Computed values

| crystal | symmetry | functional | ab-plane ρ × λ [10⁻¹⁶ Ω m²] | c-axis resistivity scaling figure of merit (ρ0λ) [10⁻¹⁶ Ω m²] | Poisson's ratio from the Hill-averaged bulk and shear moduli | polycrystalline P-wave velocity [km/s] | transverse sound velocity vt of the polycrystalline aggregate [km/s] | elastic-constant Debye temperature TD [K] |
|---|---|---|---|---|---|---|---|---|
| Ti2TaRe3 | P3m1 | DFT (PBEsol) | 10.47 | 10.65 | 0.315 | 5.188 | 2.698 | 363.3 |